## CuGa3Bi2Se2 in P-4m2
vdW-DF3-opt1 results
enthalpy of formation: -0.13 eV/atom

## ZnMoZrHf in P4mm
r2SCAN results
enthalpy of formation: -0.19 eV/atom

## Al<sub>3</sub>RhRu<sub>3</sub>Mo in Amm2
r2SCAN results
enthalpy of formation: -0.68 eV/atom

## SnAg<sub>2</sub>SSe<sub>2</sub> in Cmc2<sub>1</sub>
LDA results
remark: doubtful: it includes the strain energy of another functional's geometry
enthalpy of formation: -0.18 eV/atom

## Cd<sub>6</sub>S<sub>5</sub>Te in P3m1
PBEsol results
enthalpy of formation: -0.58 eV/atom

## Pt<sub>3</sub>SnS<sub>8</sub> in C2/m
r2SCAN+D3(BJ)-ATM+SOC results
enthalpy of formation: -0.55 eV/atom

## AlInS<sub>3</sub> in C2/m
rVV10 results
enthalpy of formation: -0.87 eV/atom

## Cu<sub>2</sub>Mg<sub>3</sub>Se<sub>5</sub> in R-3m
HSE06 results
enthalpy of formation: -0.73 eV/atom